r2SCAN run on B4 C1 Lu1 Ti2 (space group R-3m, no. 166) finished: G-modulus = 220 GPa, modulus of elasticity = 498 GPa
r2SCAN+rVV10 run on Ag1 Cd2 Ga1 S2 Se2 (space group Cm, no. 8) finished: G-modulus = 15 GPa, modulus of elasticity = 41 GPa
r2SCAN run on Zn3V2O8 (trizinc divanadate) (space group R-3m, no. 166) finished: G-modulus = 53 GPa, modulus of elasticity = 141 GPa
r2SCAN run on silver mercury gallium sulfide AgHg2GaS4 (space group Pmn21, no. 31) finished: G-modulus = 17 GPa, modulus of elasticity = 47 GPa
r2SCAN run on As1 Ga2 Li1 S2 (space group I-4m2, no. 119) finished: G-modulus = 30 GPa, modulus of elasticity = 77 GPa
r2SCAN+U+rVV10 run on magnesium nickel oxide MgNiO3 (space group R-3, no. 148) finished: G-modulus = 103 GPa, modulus of elasticity = 263 GPa
r2SCAN+U run on nickel oxide Ni7O8 (space group C2/m, no. 12) finished: G-modulus = 96 GPa, modulus of elasticity = 245 GPa
r2SCAN run on scandium titanium boride ScTiB4 (space group P6/mmm, no. 191) finished: G-modulus = 240 GPa, modulus of elasticity = 530 GPa